{"compound": "alpha-Fe2O3", "space_group": "R-3c", "method": "r²SCAN+U", "electron DOS mass [m0]": 26.05, "minimum CB to CB+1 separation ΔE_min around the CBM [eV]": 0.01, "minimum directional electron effective mass [m0]": 5.60, "m*_e along the heaviest axis [m0]": 33.14, "energy separation to the next conduction band at the CBM [eV]": 0.21, "hole density-of-states effective mass [m0]": 5.85}
{"compound": "NaLiZnO2", "space_group": "P3m1", "method": "r2SCAN", "electron DOS mass [m0]": 0.32, "minimum directional electron effective mass [m0]": 0.32, "m*_e along the heaviest axis [m0]": 0.35, "hole density-of-states effective mass [m0]": 5.38, "effective hole mass m_h* along the direction of smallest mass [m0]": 2.21, "maximum eigenvalue of the hole effective-mass tensor [m0]": 11.22}
{"compound": "cubic perovskite AgTaO3", "method": "r²SCAN+rVV10", "electron DOS mass [m0]": 0.376, "minimum directional electron effective mass [m0]": 0.39, "m*_e along the heaviest axis [m0]": 0.39, "energy separation to the next conduction band at the CBM [eV]": 0.32, "hole density-of-states effective mass [m0]": 4.131, "effective hole mass m_h* along the direction of smallest mass [m0]": 1.921}
{"compound": "BaHf(BO3)2", "space_group": "R-3", "method": "r2SCAN", "electron DOS mass [m0]": 1.43, "minimum directional electron effective mass [m0]": 0.91, "m*_e along the heaviest axis [m0]": 2.78, "energy separation to the next conduction band at the CBM [eV]": 0.50, "hole density-of-states effective mass [m0]": 3.93, "effective hole mass m_h* along the direction of smallest mass [m0]": 2.50}
{"compound": "LaCd2SbO6", "space_group": "Pc", "method": "r2SCAN", "electron DOS mass [m0]": 0.30, "minimum directional electron effective mass [m0]": 0.30, "m*_e along the heaviest axis [m0]": 0.32, "energy separation to the next conduction band at the CBM [eV]": 2.88, "hole density-of-states effective mass [m0]": 7.88, "effective hole mass m_h* along the direction of smallest mass [m0]": 2.90}
{"compound": "Sr6Si2NH", "space_group": "C2/m", "method": "r2SCAN", "electron DOS mass [m0]": 0.37, "minimum directional electron effective mass [m0]": 0.24, "m*_e along the heaviest axis [m0]": 0.45, "energy separation to the next conduction band at the CBM [eV]": 0.05, "hole density-of-states effective mass [m0]": 0.43, "effective hole mass m_h* along the direction of smallest mass [m0]": 0.27}
{"compound": "CuFeSe2", "space_group": "I-42d", "method": "r²SCAN+rVV10", "electron DOS mass [m0]": 2.16, "minimum directional electron effective mass [m0]": 1.71, "m*_e along the heaviest axis [m0]": 1.92, "energy separation to the next conduction band at the CBM [eV]": 0.17, "hole density-of-states effective mass [m0]": 1.30, "effective hole mass m_h* along the direction of smallest mass [m0]": 0.64}
{"compound": "Tl2SnAs2Se6", "space_group": "P-3", "method": "r2SCAN", "electron DOS mass [m0]": 0.40, "minimum directional electron effective mass [m0]": 0.36, "m*_e along the heaviest axis [m0]": 0.42, "energy separation to the next conduction band at the CBM [eV]": 1.26, "hole density-of-states effective mass [m0]": 3.57, "effective hole mass m_h* along the direction of smallest mass [m0]": 0.79}